DFT results

At the HSE06 hybrid DFT level, C_O-H complex near the a-HfO₂/a-InGaZn₄O₇ interface (depth in a-HfO₂ = 0.2 Å, relative to interface 1) (remark: one site in one model; shallow levels aren't counted; the passivant doesn't stay bonded at the defect; includes a wider rearrangement of the stack) shows a thermodynamically stable charge state with E_F at the valence band maximum of amorphous InGaZn₄O₇ of 7 e and an equilibrium defect charge in the n-type limit, E_F = E_C of amorphous InGaZn₄O₇ of 5 e.